{"compound": "YSc2Al3N6", "space_group": "P-3m1", "system": "Cd substituting for Sc, 1 in 8", "method": "revPBE0", "theoretical widest gap near the Fermi level [eV]": 1.066, "theoretical gap between filled and empty levels [eV]": 0.000}
{"compound": "monoclinic In4N3P", "space_group": "#6", "system": "neutral point defect P_i, calculated in a cell of 32 atoms", "method": "DFT-PBEsol", "theoretical widest gap near the Fermi level [eV]": 0.358, "theoretical gap between filled and empty levels [eV]": 0.000}
{"compound": "PBr5", "space_group": "Pbcm", "method": "DFT-HSE06", "theoretical widest gap near the Fermi level [eV]": 2.701, "theoretical gap between filled and empty levels [eV]": 2.701}
{"compound": "tetragonal Ca2NiN2", "space_group": "#139", "method": "PBE0", "theoretical widest gap near the Fermi level [eV]": 3.215, "theoretical gap between filled and empty levels [eV]": 3.215, "largest spin moment on one atom [μB]": 1.323}
{"compound": "corundum-type gallium oxide", "system": "point defect Te_Ga, 1 in every 16 substituted", "method": "DFT-HSE06", "theoretical widest gap near the Fermi level [eV]": 2.672, "theoretical gap between filled and empty levels [eV]": 0.000, "experiment": "undoped Ga2O3 (α, corundum, R-3c): band gap = 5.1 eV"}
{"compound": "YCoF5", "space_group": "C2/c", "system": "neutral Co-on-Y antisite, 28-atom cell", "method": "SOGGA", "remark": "doubtful", "theoretical widest gap near the Fermi level [eV]": 0.387}
{"compound": "monazite lanthanum phosphate", "system": "point defect N_O (site 2 of 4), 1 in every 16 substituted", "method": "DFT-PBEsol", "theoretical widest gap near the Fermi level [eV]": 3.479, "theoretical gap between filled and empty levels [eV]": 0.600, "experiment": "undoped LaPO4 (P21/c): band gap = 8.7 eV"}
{"compound": "monoclinic silicon disulfide (SiS2)", "space_group": "#14", "system": "point defect In_Si, 25% In doping", "method": "r2SCAN0", "theoretical widest gap near the Fermi level [eV]": 2.444, "theoretical gap between filled and empty levels [eV]": 1.748, "net spin moment of the cell [μB]": 1, "largest spin moment on one atom [μB]": 0.403}